First-principles data

At the r2SCAN meta-GGA level, Mg₃Pd₃SnSb₂ (I-4m2, no. 119) shows a magnetization M of 0.00 μB/atom.

At the optB86b-vdW level, Zr₂BCl₂ (P-3m1, no. 164) shows a magnetization M of 0.00 μB/atom.

At the r2SCAN meta-GGA level, YScCo₄Si₄ (P4/mmm, no. 123) shows a magnetization M of 0.00 μB/atom.

At the r2SCAN meta-GGA level, Hg₃ZnSe₂Cl₄ (Cmc2₁, no. 36) shows a magnetization M of 0.00 μB/atom.

At the r2SCAN meta-GGA level, Li2CaAu4 (I4/mmm) shows a magnetization M of 0.00 μB/atom.

At the r2SCAN+rVV10 level, BaSn2S5 (Pccn) shows a magnetization M of 0.00 μB/atom.

At the r2SCAN meta-GGA level, GdIr₄B₄ (P4₂/n, no. 86) (remark: the magnetic order is undecided) shows a magnetization M of 0.00 μB/atom.

According to r2SCAN+U, YCrF₆ (R-3, no. 148) has a magnetization M of 0.00 μB/atom.

At the HSE06 hybrid DFT level, Na₂TlAgF₆ (R3, no. 146) shows a magnetization M of 0.00 μB/atom.

At the rev-vdW-DF2 level, Cs₂AuScI₆ (P4/mmm, no. 123) shows a magnetization M of 0.00 μB/atom.

According to r2SCAN meta-GGA, Re₂Al₃Ge (P4mm, no. 99) has a magnetization M of 0.12 μB/atom.

According to r2SCAN meta-GGA, BaUO₂Br₆ (P1, no. 1) has a magnetization M of 0.00 μB/atom.